[EAM (force field)] Cu3WTi4 (space group No. 123): B0 = 134 GPa
[r2SCAN] ZnCs2S2 (space group No. 72), in the unit cell of Rb2ZnS2 (remark: doubtful): harmonic mean of the directional hole effective masses = 1.927 m_e
[PBEsol] Sb3Te2S2 (space group C2/m) (remark: doubtful): cell length b = 4.015 Å, c-axis length = 6.400 Å
[r2SCAN+D3(BJ)] C8H12S4 (space group P-1), at 0.5 GPa: harmonic mean of the directional hole effective masses = 1.950 m_e